With vdW-DF3-opt2, we obtain for the (100) surface of Y2Cu2O5 (space group C2/m) (11.5 Å film) a density of states within about 0.2 eV of the Fermi energy of 0.304 states/eV per atom. Calculations on the (10-10) facet of hexagonal barium bromide (7.3 Å thick film) with vdW-DF-cx yield an electron affinity χ of 2.16 eV. Calculations on Hf4Zr3TiO4 (space group Cm) with r2SCAN meta-GGA yield a density of states within about 0.4 eV of the Fermi energy of 0.284 states/eV per atom and a ΔE_mix vs. P2/m HfTiO and P2/m HfZrO of 11.48 meV/atom. With HISS+SOC, we obtain for the (100) surface of KBa2BiO5 (space group Immm) (8.6 Å film) an ionisation energy of 5.36 eV. With DFT (PBEsol), we obtain for an Ag-for-Mg substitution in ordered Mg₀.₅Cd₀.₅Te (space group Pmc2₁) (on 1 of 8 sublattice sites) a computed widest band gap in the vicinity of the Fermi level of 1.298 eV and a computed gap between the highest occupied and lowest unoccupied levels of 0.000 eV. Calculations on Ba₄Hf₂S₁₂TiZr (space group I4mm) with HSE06 hybrid DFT yield a computed band gap of 1.01 eV. With mBEEF, we obtain for a neutral Ta antisite on the La site in LaO₆Sr₂Ta (space group P2₁/c) (40-site supercell, all Δμ = 0 relative to the elemental phases) (remark: doubtful: it includes the strain energy of another functional's geometry) a ΔEf of 4.66 eV. With HSE06 hybrid DFT, we obtain for an In-for-Ni substitution in Ca₂N₂Ni (space group I4/mmm) (on 1 of 6 sublattice sites) (remark: doubtful) a computed widest band gap in the vicinity of the Fermi level of 0.708 eV and a total magnetic moment per cell of 1 μ_B. Calculations on the (110) facet of ordered Hf₀.₅Zr₂.₅Ru₂ (space group P4/mmm) (9.1 Å thick film) with optB88-vdW yield a work function φ of 4.36 eV. Calculations on AgAs₂CuO₄ (space group P1) with HSE06 hybrid DFT yield a computed band gap of 3.38 eV. Calculations on a neutral Si vacancy (site 4 of 8) in Hf2TiNbSi8 (space group Pm) (24-atom cell, from the pure elements) with DFT (PBEsol) yield a ΔEf of 1.34 eV. With r2SCAN+SOC, we obtain for the (110) facet of AuSb₃Sn₄ (space group Pmn2₁) (12.0 Å thick film) (remark: doubtful: it includes the strain energy of another functional's geometry) a surface energy γ of 0.38 J m⁻². With rev-vdW-DF2, we obtain for a neutral Te vacancy (site 1 of 3) in Sb2SeTe2 (space group P-1) (30-atom cell) a mean radial displacement of the defect's first coordination shell (positive outward) of -0.162 Å and a max. displacement of host atoms of 0.433 Å. Calculations on Sb substituting for Ge in Zr4Co7Ge6 (space group Im-3m) (1 in 12) with PET-OMat-S (machine-learned potential) yield an energy of substitution of 0.86 eV. With r2SCAN+SOC, we obtain for the (110) facet of Sb₂Sr (space group P2₁/m) (9.5 Å thick film) a work function φ of 4.15 eV. Calculations on the (010) facet of As₂BIn₃Sb₂ (space group Cm) (4.2 Å thick film) with HSE06 hybrid DFT yield a computed band gap of 1.71 eV.